First-principles data

Compound & Space group & Case & Functional & Remark & Result \\
\hline
single molybdenum adatom on aluminum (111) subjected to 1.5% in-plane biaxial compression & - & - & r2SCAN+rVV10 & a lower site may have been missed; functionals disagree on its spin & energy change upon incorporation by exchange with a surface atom -2.843 eV \\
InGaZnO₄ (indium gallium zinc oxide) & No. 10 & Al substituting for Zn complexed with Li substituting for Zn, Ga and Zn ordered in rows, charge +1, spin 1/2, about C1 symmetry, nucleus: O with 1 Ga at 1.92 Å, 1 Li at 2.01 Å and 1 Zn at 2.04 Å, with the most spin & hybrid DFT (HSE06) & - & ¹⁷O principal hyperfine coupling constant (smallest in magnitude) 75.5 MHz; intermediate-magnitude principal value of the ¹⁷O hyperfine tensor 77.0 MHz; ¹⁷O HFC principal value A_ii (greatest in magnitude) -301 MHz; core-polarization contribution to the ¹⁷O isotropic hyperfine coupling constant 108 MHz \\
In-Ga-Zn oxide (amorphous, 2:1:3 metal atomic ratio) & - & Ga atom (bonded to 4 O at 1.82 to 1.90 Å), melt-quench model no. 4, without defects & HSE06 on r2SCAN geometries & such values missed their lab check; a learned potential made the glass; the sign means little, as η is near 1 & ⁷¹Ga QCC (C_Q) 14.7 MHz \\
clean Cu(111) surface & - & band of the C-O stretch of CO bonded to three Cu (one mode per cell) at the reacting site after the step Mo(CO)6 → Mo(CO)5* + CO*, cell area 0.9 nm² & r2SCAN+rVV10 & the product may have lower forms & mean bond distance of the stretching bonds 1.165 Å; k_∥ (Cartesian, interatomic, along the bond) 87.7 eV/Å² \\
amorphous Ga-Zn oxide (Ga:Zn = 2:1) & - & O atom (bonded to 2 Ga and 1 Zn; 3.63 Å from the defect) at interstitial H (charge -1; as H on metal; nearest metals Ga at 1.7 Å, Zn at 1.8 Å, Ga at 2.2 Å, Zn at 3.0 Å and Ga at 3.1 Å) & DFT (r2SCAN) & not checked against measurements; a learned potential made the glass; usually not the lowest form at this charge; without the cell's charged background, about 0.2 eV higher per unit of positive charge; with the core hole its sign may differ & initial-state ΔBE(O 1s) vs. the O mean in the defect-free film -0.45 eV; initial-state O 1s core-level binding energy shift relative to the same atom in the defect-free structure -0.26 eV \\
diamond cubic elemental silicon & No. 227 & substitutional In complexed with substitutional Se, total spin moment of 0 μB in the +1 charge state and 1 μB in the 0 charge state & HISS & such values missed their lab check & Franck–Condon shift d_FC in charge state +1, from the geometry of charge state 0 0.05 eV; dimensionless Huang–Rhys coupling constant S for the defect relaxing in charge state +1 from its charge 0 geometry 3.1; accepting-mode phonon energy ħΩ for charge state +1, along the +1/0 configuration coordinate 18 meV; Franck–Condon shift d_FC in charge state 0, from the geometry of charge state +1 0.05 eV; dimensionless Huang–Rhys coupling constant S for the defect relaxing in charge state 0 from its charge +1 geometry 2.8; accepting-mode phonon energy ħΩ for charge state 0, along the +1/0 configuration coordinate 16 meV \\
hexagonal La2O3 & P-3m1 & N on O's site, net spin 2 μB at charge +3 and 1 μB at charge +2 & HISS & one charge is never the lowest (negative U); such barriers missed their lab check, and real ones can be far lower & E_b (Marcus), electron capture, q = +3 1.02 eV \\
amorphous HfO₂ (6.7 OH per nm²) after substitution of F for OH at 0.8 per nm² & - & recoil ejection of HfF from the surface, E_recoil = 15.4 eV applied to HfF as a whole along the outward surface normal, 6 Hf-O surface bonds, Hf 1.67 Å below the topmost atom, 1.19 nm² cell, 0 K, single trajectory, desorbing fragment = kicked atoms and any ligands dragged along, minus those lost & r2SCAN molecular dynamics & may be off, as the trajectory didn't conserve energy well; a learned potential made the glass & E_⊥ of the departing fragment at 13.3 fs 13.57 eV; E_⊥ of the departing fragment at 28.3 fs 10.64 eV; E_⊥ of the departing fragment at 44.8 fs 8.08 eV; E_⊥ of the departing fragment at 64.3 fs 7.19 eV; E_⊥ of the departing fragment at 82.3 fs 5.99 eV; E_⊥ of the departing fragment at 107.8 fs 2.87 eV \\
the reaction Al(CH3)2Cl* → Al(CH3)2* + Cl* on Al-terminated Al3Ta(110) precovered with 17.2 Al per nm² & - & 1.4 nm² cell & harmonic transition-state theory on optB88-vdW//rev-vdW-DF2 & the same calculation in rev-vdW-DF2 missed its lab check on clean surfaces' barriers & log10(k_f/s⁻¹) at 200 °C 9.8; log10(k_f/s⁻¹) at 300 °C 10.2; log10(k_f/s⁻¹) at 400 °C 10.5; log10 k_b (s⁻¹ per site, unit coverages) at 300 °C 11.8; log10 of the fraction of gas-phase collisions with the surface that lead to reaction at 300 °C 0.0 \\
H atom transfer from adsorbed COOH to the Al-terminated NiAl(100) surface, leaving CO₂* & - & - & harmonic transition-state theory on optB88-vdW//rev-vdW-DF2 & the same calculation in rev-vdW-DF2 missed its lab check on barriers & log10(k_f/s⁻¹) at 200 °C 6.2; log10(k_f/s⁻¹) at 300 °C 7.3; log10(k_f/s⁻¹) at 400 °C 8.1; log10 k_b (s⁻¹ per site, unit coverages) at 300 °C -3.4 \\
Sn at the Mo/TiN coincidence phase boundary, (110) plane of Mo against the N-terminated (111) plane of TiN & - & 1 solute per 0.98 nm², 14:13 surface unit cell match, twist angle 0.8°, TiN strain 0.2% and -2.7% & DFT (r2SCAN) & this method missed its lab check; an idealized interface, with no sites tried inside the TiN; the fracture surfaces are metastable & ΔW_sep per solute atom (Rice-Wang), solute on the TiN fracture surface, negative for embrittlement -2.40 eV; areal change in work of separation caused by the solute (negative if embrittling), solute on the TiN fracture surface -0.39 J m-2 \\
polar orthorhombic (Pca21) HfO2 with La on 6.25% of the cation sites and compensating vacancies on 1.56% of the O sites & - & (001) film at -2% biaxial strain, one quasi-random Hf30La2O63 cell, uniform polarization reversal with the polar and spacer layers swapping roles & HSE06 on r2SCAN+rVV10 geometries & - & calculated bandgap (at the transition state) 5.29 eV \\
(100) surface of Si₀.₅Ge₀.₅, reconstructed p(2×2) with buckled dimers and initially bare, after adsorbing 13.1 H per square nanometre & - & 1.23 nm² surface cell & r2SCAN+rVV10 & a rebuilt layer, which a real surface needn't reach; one random arrangement of the alloy & back bonds broken per computational cell 4 \\
wurtzite AlN & P63mc & Sb on N's site, net spin 3 μB at charge +3 and 2 μB at charge +2 & DFT (r2SCAN) & the spin is unsure & ΔQ (+3/+2) 1.42 amu^½ Å; maximum ionic displacement between the +3 and +2 charge states 0.09 Å \\
SiO₂(101) (α-cristobalite, 4.9 single silanols/nm²) & - & band of the bend of OH bonded to Hf and Sn (mixed with the Sn-O stretch of OH bonded to Hf and Sn; the lower in wavenumber of 2 such; one mode per cell) at the reacting site after the step Sn-O-H* + HfCl4 → Sn-O-HfCl3* + HCl (earlier: SnCl4 binds at O-H and loses Cl as HCl, then H2O replaces the grafted group's Cl with OH, releasing HCl (three times)), cell area 1.6 nm² & DFT-PBEsol & such values missed their lab check in r2SCAN+rVV10; the product may have lower forms; less sure, as it couples to atoms that were held & ω_harm 431 cm-1 \\
the aqueous cleavage of the Si-Ge bond of SiH2-Ge on an edge of a ten-atom cage cut from silicon and capped with H, as on a (100) face, with Si elsewhere (a cluster model of SiGe) by HF2⁻ & - & 3 further explicit waters, etchant at 1 mol/L, associative path & ωB97M-V/SMD//B3LYP-D4 & this method missed its lab check; the change with temperature is unreliable; rough, as its top isn't a saddle; ωB97M-V's barriers for Ge and SiGe are far above those from measured etch rates & activation free energy at 80 °C (largest rise from the reactants or any earlier minimum) 79.5 kJ mol⁻¹; log10(k_Eyring/s⁻¹) per bond at 80 °C with 1 mol/L etchant 1.1 \\